First-principles data

* Hf3Co–a-SiO2 interface: r²SCAN (remark: a learned potential made the glass) effective work function of the metal on the dielectric 3.742 eV, work function Φ of the detached electrode 3.498 eV
* orthorhombic GeS(100) contacted by tetragonal Sn(100): r2SCAN+rVV10 with HSE06 band edges (remark: this method failed a lab check: a barrier's change between two metals on one substrate) Schottky barrier Φn 0.68 eV, Schottky barrier Φp 1.01 eV
* trigonal SrZn2P2(0001) on cubic C(110): r2SCAN+rVV10 with HSE06 band edges barrier height for holes going from SrZn2P2 to C 0.11 eV, barrier height for electrons going from C to SrZn2P2 -3.75 eV
* orthorhombic PtSi(101)/tetragonal AgAlSe2(110) junction: r2SCAN+rVV10 (remark: this method failed a lab check: work of separation) work of separation (WoS) 1.28 J/m²
* YPt3/GaN(000-1) Schottky junction: r²SCAN specific interface energy γi 1.18 J/m²
* ScGa/ZnO(10-10) Schottky junction: r²SCAN specific interface energy γi -3.56 J/m²
* tetragonal Si3Ge(210) [diamond structure (310)]/TiO2(100) (P42/mnm) junction: r2SCAN+rVV10 work of separation (WoS) 1.32 J/m², closest atomic contact across the interface 1.68 Å, interface dipole potential step ΔV -0.58 eV
* Zr2Rh/AlGaAs2(001) Schottky junction: r²SCAN specific interface energy γi -0.25 J/m²
* orthorhombic MoP2(111)/tetragonal AgGaS2(101) junction: r2SCAN+rVV10 (remark: this method failed a lab check: work of separation) work of separation (WoS) 1.16 J/m²
* CrPd–a-ZrO2 interface: r²SCAN (remark: a learned potential made the glass; this method failed a lab check: effective work function on HfO₂) effective work function of the metal on the dielectric 4.308 eV
* Ni(111) bonded to tugarinovite-type MoO2(100): r2SCAN+rVV10 interfacial distance 1.66 Å
* VNi2Ga/Si(111) Schottky junction: r2SCAN with HSE06 band edges (remark: this method failed its lab check) Schottky barrier Φn 0.41 eV, Schottky barrier Φp 0.71 eV
* ZrSe2 on PtSeTe: HSE06 with r2SCAN's spin-orbit shift (remark: unreliable, as it has next to no gap) theoretical bandgap of PtSeTe 1.131 eV, theoretical bandgap of ZrSe2 1.075 eV
* Y3Si5/Si(111) Schottky junction, with Se segregated at the interface: r2SCAN with HSE06 band edges (remark: this method failed its lab check) Schottky barrier Φn 0.15 eV, Schottky barrier Φp 0.96 eV
* crystalline Ir3Zn–a-Al2O3 interface, with 7 O/nm² at the interface: r²SCAN (remark: a learned potential made the glass; this method failed its lab check) effective work function of the metal on the dielectric 6.083 eV
* P-6m2 TaN(10-10) on P63mc InN(11-20): r2SCAN+rVV10 with HSE06 band edges (remark: this method failed a lab check: a barrier's change between two metals on one substrate) Schottky barrier Φn -0.89 eV, Schottky barrier Φp 1.57 eV
* tetragonal Hf3Ge(110)/cubic GaP(110) junction: r2SCAN+rVV10 (remark: this method failed a lab check: work of separation) work of separation (WoS) 3.09 J/m²
* tetragonal Hg2GeSe4(001)/rhombohedral BaTiO3(11-20) junction: r2SCAN+rVV10 work of separation (WoS) 0.47 J/m², closest atomic contact across the interface 2.28 Å, interface dipole potential step ΔV 0.25 eV
* rhombohedral BaTiO3(11-20) on rhombohedral CaCN2(11-20): r2SCAN+rVV10 with HSE06 band edges barrier height for holes going from BaTiO3 to CaCN2 -1.20 eV, barrier height for electrons going from CaCN2 to BaTiO3 -2.39 eV
* hexagonal MoC(10-11)/rhombohedral RbNdSe2(0001) junction: r2SCAN+rVV10 closest atomic contact across the interface 3.52 Å, interface dipole potential step ΔV 1.94 eV
* RuAl on c-BN(110): r2SCAN with HSE06 band edges (remark: this method failed its lab check) Schottky barrier Φn 3.15 eV, Schottky barrier Φp 2.64 eV
* W(110) bonded to ζ-Fe2N-type Mo2C(111): r2SCAN+rVV10 interfacial cleavage energy 4.54 J/m², work of adhesion (capped at twice the metal surface energy) 4.54 J/m², Young contact angle θY 81 deg, interfacial distance 1.76 Å
* largely disordered CrHf–a-Al2O3 interface, with 4.5 O/nm² at the interface: r²SCAN (remark: a learned potential made the glass) work function Φ of the detached electrode 3.965 eV
* tetragonal CuInSe2(110) on cubic CuBr(110): r2SCAN+rVV10 with dielectric-dependent hybrid r2SCAN band edges (remark: not checked against measurements) barrier height for holes going from CuInSe2 to CuBr 0.53 eV, barrier height for electrons going from CuBr to CuInSe2 -1.37 eV
* ZrCr2/InP(100) Schottky junction: r²SCAN specific interface energy γi -0.56 J/m²
* cubic AgBr(110)/orthorhombic AlInN2(100) [wurtzite (11-20)] junction: r2SCAN+rVV10 work of separation (WoS) 1.15 J/m², closest atomic contact across the interface 2.22 Å, interface dipole potential step ΔV -0.01 eV
* C substituting for Si at the NiSi(100)/Si(111) interface, 1.3×10¹⁴ atoms/cm²: HSE (remark: another sort of site lies lower; an idealized interface; the same calculation in r2SCAN failed its lab check) change in electron barrier height upon doping 0.09 eV
* CsCl-type TiTc(100)/SiO2(001) (I-42d) junction: r2SCAN+rVV10 closest atomic contact across the interface 2.00 Å, interface dipole potential step ΔV -2.88 eV
* Y5Si3/Si(100) Schottky junction, with Sn segregated at the interface: r2SCAN with HSE06 band edges (remark: this method failed its lab check) Schottky barrier Φn 0.18 eV, Schottky barrier Φp 0.94 eV
* CdSeO3(H2O) homobilayer: r2SCAN+rVV10 reversible work of separation per unit interface area 0.242 J/m², interlayer sliding stiffness 19.7 GPa/nm, vertical separation Δz from the lower layer's top atom to the upper layer's bottom atom 2.289 Å
* cubic TaIr3(110)/cubic perovskite KMgH3(110) junction: r2SCAN+rVV10 (remark: this method failed a lab check: work of separation) work of separation (WoS) 2.30 J/m²
* junction between BaTiO3 and La0.5Y0.5Al0.25In0.75O3, strained to La0.5Y0.5Al0.25In0.75O3 (001): a dielectric-dependent hybrid+SOC barrier height for holes going from BaTiO3 to La0.5Y0.5Al0.25In0.75O3 0.157 eV, theoretical bandgap of BaTiO3 3.197 eV, theoretical bandgap of La0.5Y0.5Al0.25In0.75O3 5.284 eV